Calculated properties

Nb5Si3B (space group P63/mcm, #193)
functional: r²SCAN
bulk modulus K: 213 GPa

Hf7N8 (space group P-1)
functional: r²SCAN
bulk modulus K: 250 GPa

BiInTa2O8 (space group P-1)
functional: r²SCAN
bulk modulus K: 147 GPa

Ir3Te2Se6 (space group R-3, #148)
functional: r²SCAN
bulk modulus K: 85 GPa

Tb3FeB7 (space group Cmcm, #63)
functional: r²SCAN
bulk modulus K: 169 GPa

Na5GaGe2 (space group P21/m, #11)
functional: r²SCAN
bulk modulus K: 22 GPa

Mg5Pd10Si16 (space group F-43m, #216)
functional: r²SCAN
bulk modulus K: 124 GPa

VMnCo4Si2 (space group R-3m, #166)
functional: r²SCAN
bulk modulus K: 232 GPa

NiAs2O4 (space group P42/mbc, #135)
functional: r²SCAN+U
bulk modulus K: 72 GPa

CaNd3O4Se2Br (space group Amm2, #38)
functional: r²SCAN+rVV10
bulk modulus K: 71 GPa

SrPtIn (space group Pnma, #62)
functional: r²SCAN+rVV10
bulk modulus K: 74 GPa

Ca2Sn3O8 (space group C2/m, #12), no spin
functional: r²SCAN+rVV10
bulk modulus K: 125 GPa